* ZrBr2 (zirconium dibromide) (P63/mmc, No. 194), temperature: 300: derived from AMSET without the carriers' screening of phonons (r2SCAN's bands fitted to HSE06's, with spin-orbit coupling), and from the phonons' Boltzmann equation (r2SCAN+rVV10) p-type zT_max at 900 K with κ_lat extrapolated from 300 K 0.78